Computed values

With PBEsol, we obtain for Hf4AsC2S (P-6m2) a density ρ of 11.73 g/cm3, an average nearest-neighbor distance of 2.385 Å, a lattice parameter a of 3.363 Å, a unit cell dimension c of 12.21 Å and an average As-site bond length (12 nearest neighbors) of 3.039 Å.
Calculations on AuInSn (P63mc) with PET-OMat-S (machine-learned potential) yield a heat of formation of -0.15 eV atom⁻¹.
Calculations on strontium dihydride (Pnma) (using the CaH2 cell parameters) with DD-PBE0 yield a calculated direct gap E_g,dir of 5.529 eV.
Calculations on yttrium monoaluminate perovskite (+1.2% strain applied along the [100] axis) with r2SCAN yield an energy difference ΔE with respect to the unstrained lattice of 1.109 meV per atom and a uniaxial normal stress (compression negative) of 2.901 GPa.